First-principles data

At the a collision-limit estimate on PBE0-D3(BJ) level, the gas-phase reaction Ir(allyl)(cod) → Ir(allyl) + cod (cod: 1,5-cyclooctadiene) (remark: not checked against measurements) shows a log10 of the upper limit to the high-pressure-limit rate constant (s⁻¹) at 200 °C of -22.8, a log10 of the upper limit to the high-pressure-limit rate constant (s⁻¹) at 300 °C of -15.4 and a log10 of the upper limit to the high-pressure-limit rate constant (s⁻¹) at 400 °C of -10.1.
At the a collision-limit estimate on CCSD(T)//PBE0-D3(BJ) level, the gas-phase reaction Zr(iBu)(NMe2)3 → Zr(NMe2)3 + iBu (remark: not checked against measurements) shows a log10 of the upper limit to the high-pressure-limit rate constant (s⁻¹) at 200 °C of -12.5, a log10 of the upper limit to the high-pressure-limit rate constant (s⁻¹) at 300 °C of -6.8 and a log10 of the upper limit to the high-pressure-limit rate constant (s⁻¹) at 400 °C of -2.7.
According to a collision-limit estimate on CCSD(T)//PBE0-D3(BJ), the gas-phase reaction BMe2(OSiMe3) → BMe2 + OSiMe3 (remark: not checked against measurements) has a log10 of the upper limit to the high-pressure-limit rate constant (s⁻¹) at 200 °C of -49.7, a log10 of the upper limit to the high-pressure-limit rate constant (s⁻¹) at 300 °C of -37.5 and a log10 of the upper limit to the high-pressure-limit rate constant (s⁻¹) at 400 °C of -29.0.
At the a collision-limit estimate on ωB97M-V//PBE0-D3(BJ) level, the gas-phase reaction HfCl3Br → HfCl3 + Br (remark: not checked against measurements) shows a log10 of the upper limit to the high-pressure-limit rate constant (s⁻¹) at 200 °C of -30.2, a log10 of the upper limit to the high-pressure-limit rate constant (s⁻¹) at 300 °C of -22.0 and a log10 of the upper limit to the high-pressure-limit rate constant (s⁻¹) at 400 °C of -16.3.
At the a collision-limit estimate on ωB97M-V//PBE0-D3(BJ) level, the gas-phase reaction [ZnHBr]2 → 2 ZnHBr (remark: not checked against measurements) shows a log10 of the upper limit to the high-pressure-limit rate constant (s⁻¹) at 200 °C of 8.9, a log10 of the upper limit to the high-pressure-limit rate constant (s⁻¹) at 300 °C of 10.2 and a log10 of the upper limit to the high-pressure-limit rate constant (s⁻¹) at 400 °C of 11.1.
According to a collision-limit estimate on PBE0-D3(BJ), the gas-phase reaction Si(iPr)(OMe)3 → Si(OMe)3 + iPr (remark: not checked against measurements) has a log10 of the upper limit to the high-pressure-limit rate constant (s⁻¹) at 200 °C of -18.7, a log10 of the upper limit to the high-pressure-limit rate constant (s⁻¹) at 300 °C of -11.9 and a log10 of the upper limit to the high-pressure-limit rate constant (s⁻¹) at 400 °C of -7.2.
According to a collision-limit estimate on ωB97M(2)//PBE0-D3(BJ), the gas-phase reaction Si(NMe2)2(OiPr)2 → Si(NMe2)2(OiPr) + OiPr (remark: not checked against measurements) has a log10 of the upper limit to the high-pressure-limit rate constant (s⁻¹) at 200 °C of -36.9, a log10 of the upper limit to the high-pressure-limit rate constant (s⁻¹) at 300 °C of -26.8 and a log10 of the upper limit to the high-pressure-limit rate constant (s⁻¹) at 400 °C of -19.6.
At the a collision-limit estimate on PBE0-D3(BJ) level, the gas-phase reaction NbHF4 → NbF4 + H (remark: not checked against measurements) shows a log10 of the upper limit to the high-pressure-limit rate constant (s⁻¹) at 200 °C of -7.7, a log10 of the upper limit to the high-pressure-limit rate constant (s⁻¹) at 300 °C of -3.4 and a log10 of the upper limit to the high-pressure-limit rate constant (s⁻¹) at 400 °C of -0.4.
At the a collision-limit estimate on ωB97M-V//PBE0-D3(BJ) level, the gas-phase reaction AsMe2(NHtBu) → AsMe2 + NHtBu (remark: not checked against measurements) shows a log10 of the upper limit to the high-pressure-limit rate constant (s⁻¹) at 200 °C of -9.3, a log10 of the upper limit to the high-pressure-limit rate constant (s⁻¹) at 300 °C of -4.2 and a log10 of the upper limit to the high-pressure-limit rate constant (s⁻¹) at 400 °C of -0.6.
According to a collision-limit estimate on ωB97M-V//PBE0-D3(BJ), the gas-phase reaction AlCl2(NH2) → AlCl(NH2) + Cl (remark: not checked against measurements) has a log10 of the upper limit to the high-pressure-limit rate constant (s⁻¹) at 200 °C of -38.6, a log10 of the upper limit to the high-pressure-limit rate constant (s⁻¹) at 300 °C of -28.9 and a log10 of the upper limit to the high-pressure-limit rate constant (s⁻¹) at 400 °C of -22.1.
According to a collision-limit estimate on PBE0-D3(BJ), the gas-phase reaction GaMe2Br → GaMeBr + Me (remark: not checked against measurements) has a log10 of the upper limit to the high-pressure-limit rate constant (s⁻¹) at 200 °C of -14.9, a log10 of the upper limit to the high-pressure-limit rate constant (s⁻¹) at 300 °C of -9.1 and a log10 of the upper limit to the high-pressure-limit rate constant (s⁻¹) at 400 °C of -5.0.
According to a collision-limit estimate on ωB97M-V//PBE0-D3(BJ), the gas-phase reaction Os(PF3)4 → Os(PF3)3 + PF3 (remark: not checked against measurements; a ground state's spin is unsure) has a log10 of the upper limit to the high-pressure-limit rate constant (s⁻¹) at 200 °C of -4.4, a log10 of the upper limit to the high-pressure-limit rate constant (s⁻¹) at 300 °C of -0.2 and a log10 of the upper limit to the high-pressure-limit rate constant (s⁻¹) at 400 °C of 2.8.
According to a collision-limit estimate on ωB97M(2)//PBE0-D3(BJ), the gas-phase reaction Cu(dmae)2 → Cu(dmae) + dmae (dmae: 2-dimethylaminoethoxo) (remark: not checked against measurements) has a log10 of the upper limit to the high-pressure-limit rate constant (s⁻¹) at 200 °C of -16.6, a log10 of the upper limit to the high-pressure-limit rate constant (s⁻¹) at 300 °C of -10.0 and a log10 of the upper limit to the high-pressure-limit rate constant (s⁻¹) at 400 °C of -5.3.
At the a collision-limit estimate on ωB97M-V//PBE0-D3(BJ) level, the gas-phase reaction Ni(PMe3)4 → Ni(PMe3)3 + PMe3 (remark: not checked against measurements) shows a log10 of the upper limit to the high-pressure-limit rate constant (s⁻¹) at 200 °C of 6.6, a log10 of the upper limit to the high-pressure-limit rate constant (s⁻¹) at 300 °C of 9.3 and a log10 of the upper limit to the high-pressure-limit rate constant (s⁻¹) at 400 °C of 11.1.
At the a collision-limit estimate on r2SCAN-D4//PBE0-D3(BJ) level, the gas-phase reaction Si(CH2tBu)Cl3 → SiCl3 + CH2tBu (remark: not checked against measurements) shows a log10 of the upper limit to the high-pressure-limit rate constant (s⁻¹) at 200 °C of -17.3, a log10 of the upper limit to the high-pressure-limit rate constant (s⁻¹) at 300 °C of -10.7 and a log10 of the upper limit to the high-pressure-limit rate constant (s⁻¹) at 400 °C of -6.0.
At the a collision-limit estimate on ωB97M(2)//PBE0-D3(BJ) level, the gas-phase reaction GeCl2(NCMe) → GeCl2 + MeCN (NCMe: acetonitrile) (remark: not checked against measurements) shows a log10 of the upper limit to the high-pressure-limit rate constant (s⁻¹) at 200 °C of 11.5, a log10 of the upper limit to the high-pressure-limit rate constant (s⁻¹) at 300 °C of 12.4 and a log10 of the upper limit to the high-pressure-limit rate constant (s⁻¹) at 400 °C of 13.0.
According to a collision-limit estimate on CCSD(T)//PBE0-D3(BJ), the gas-phase reaction MgCl(NMe2) → MgCl + NMe2 (remark: not checked against measurements) has a log10 of the upper limit to the high-pressure-limit rate constant (s⁻¹) at 200 °C of -13.0, a log10 of the upper limit to the high-pressure-limit rate constant (s⁻¹) at 300 °C of -7.5 and a log10 of the upper limit to the high-pressure-limit rate constant (s⁻¹) at 400 °C of -3.7.
According to a collision-limit estimate on PBE0-D3(BJ), the gas-phase reaction [Pb(OMe)2]2 → 2 Pb(OMe)2 (remark: not checked against measurements) has a log10 of the upper limit to the high-pressure-limit rate constant (s⁻¹) at 200 °C of 1.2, a log10 of the upper limit to the high-pressure-limit rate constant (s⁻¹) at 300 °C of 4.5 and a log10 of the upper limit to the high-pressure-limit rate constant (s⁻¹) at 400 °C of 6.7.
According to a collision-limit estimate on CCSD(T)//PBE0-D3(BJ), the gas-phase reaction Ni(allyl)(hfac) → Ni(hfac) + allyl (hfac: hexafluoroacetylacetonato) (remark: not checked against measurements; the program warned about an electronic state) has a log10 of the upper limit to the high-pressure-limit rate constant (s⁻¹) at 200 °C of -12.8, a log10 of the upper limit to the high-pressure-limit rate constant (s⁻¹) at 300 °C of -7.0 and a log10 of the upper limit to the high-pressure-limit rate constant (s⁻¹) at 400 °C of -3.0.
According to a collision-limit estimate on r2SCAN-D4//PBE0-D3(BJ), the gas-phase reaction AlMe2(NH2) → AlMe2 + NH2 (remark: not checked against measurements) has a log10 of the upper limit to the high-pressure-limit rate constant (s⁻¹) at 200 °C of -29.5, a log10 of the upper limit to the high-pressure-limit rate constant (s⁻¹) at 300 °C of -21.2 and a log10 of the upper limit to the high-pressure-limit rate constant (s⁻¹) at 400 °C of -15.3.
According to a collision-limit estimate on PBE0-D3(BJ), the gas-phase reaction WO2(NEtMe)2 → WO2(NEtMe) + NEtMe (remark: not checked against measurements) has a log10 of the upper limit to the high-pressure-limit rate constant (s⁻¹) at 200 °C of -19.0, a log10 of the upper limit to the high-pressure-limit rate constant (s⁻¹) at 300 °C of -12.1 and a log10 of the upper limit to the high-pressure-limit rate constant (s⁻¹) at 400 °C of -7.3.
At the a collision-limit estimate on PBE0-D3(BJ) level, the gas-phase reaction SnHEt3 → SnHEt2 + Et (remark: not checked against measurements) shows a log10 of the upper limit to the high-pressure-limit rate constant (s⁻¹) at 200 °C of -8.5, a log10 of the upper limit to the high-pressure-limit rate constant (s⁻¹) at 300 °C of -3.5 and a log10 of the upper limit to the high-pressure-limit rate constant (s⁻¹) at 400 °C of 0.0.
At the a collision-limit estimate on ωB97M(2)//PBE0-D3(BJ) level, the gas-phase reaction YCp2F → YCp2 + F (remark: not checked against measurements) shows a log10 of the upper limit to the high-pressure-limit rate constant (s⁻¹) at 200 °C of -55.6, a log10 of the upper limit to the high-pressure-limit rate constant (s⁻¹) at 300 °C of -43.0 and a log10 of the upper limit to the high-pressure-limit rate constant (s⁻¹) at 400 °C of -34.1.
According to a collision-limit estimate on r2SCAN-D4//PBE0-D3(BJ), the gas-phase reaction AlMe2(NHiPr) → AlMe2 + NHiPr (remark: not checked against measurements) has a log10 of the upper limit to the high-pressure-limit rate constant (s⁻¹) at 200 °C of -24.8, a log10 of the upper limit to the high-pressure-limit rate constant (s⁻¹) at 300 °C of -17.0 and a log10 of the upper limit to the high-pressure-limit rate constant (s⁻¹) at 400 °C of -11.5.